[DFT-PBEsol] V4AlSe8 (space group F-43m): density of electronic states g(E) within roughly 0.4 eV on either side of the Fermi level = 0.445 states/eV per atom, spin polarization near the Fermi level = -1.74 %, largest atomic spin magnetic moment = 1.194 Bohr magnetons
[hybrid DFT (HSE06)] Ga₄V₂Hf (space group I4/mmm, tetragonal), neutral Ga vacancy (Vac_Ga), simulation box of 28 atoms: density of electronic states g(E) within roughly 0.4 eV on either side of the Fermi level = 0.381 states/eV per atom
[DFT (r2SCAN)] VW2B2 (space group P4/mbm), neutral W vacancy, 30-atom cell: density of electronic states g(E) within roughly 0.4 eV on either side of the Fermi level = 0.388 states/eV per atom
[DFT (r2SCAN)] Ga₂ScY₂ (space group P4/mbm, tetragonal), neutral Sc vacancy (V_Sc), simulation box of 30 atoms: density of electronic states g(E) within roughly 0.4 eV on either side of the Fermi level = 0.854 states/eV per atom
[v2-sregTM] SnSi₂Ge₃ (space group P2₁, monoclinic): density of electronic states g(E) within roughly 0.4 eV on either side of the Fermi level = 0.093 states/eV per atom
[DFT (r2SCAN)] Sn₅Mo (space group I4/mcm, tetragonal), neutral Mo vacancy (V_Mo), simulation box of 24 atoms: density of electronic states g(E) within roughly 0.4 eV on either side of the Fermi level = 0.445 states/eV per atom
[WC] PtSTe (space group P21/m), neutral S-on-Pt antisite, 24-atom cell: density of electronic states g(E) within roughly 0.4 eV on either side of the Fermi level = 0.316 states/eV per atom
[DFT (r2SCAN)] Al₄CuRh₃La₂ (space group P4̄m2, tetragonal), Pt replacing Cu (Pt_Cu), substituted fraction x = 1/4: density of electronic states g(E) within roughly 0.4 eV on either side of the Fermi level = 0.681 states/eV per atom
[mBEEF] Sn₅La₈P (space group I4̄, tetragonal), Pb replacing Sn (Pb_Sn) (site 1 of 2), substituted fraction x = 1/10: density of electronic states g(E) within roughly 0.4 eV on either side of the Fermi level = 0.694 states/eV per atom
[TM] Sn3Ge7Si6 (space group Cm), Ga substituting for Ge (site 2 of 7), 1 in 14: density of electronic states g(E) within roughly 0.4 eV on either side of the Fermi level = 0.107 states/eV per atom
[hybrid DFT (HSE06)] B20 AlPt, Pd replacing Al (Pd_Al), substituted fraction x = 1/16: density of electronic states g(E) within roughly 0.4 eV on either side of the Fermi level = 0.278 states/eV per atom
[hybrid DFT (HSE06)] HfCo₂Si₂ (space group I4/mmm, tetragonal), Ir replacing Hf (Ir_Hf), dopant: Ir, 20%: density of electronic states g(E) within roughly 0.4 eV on either side of the Fermi level = 0.311 states/eV per atom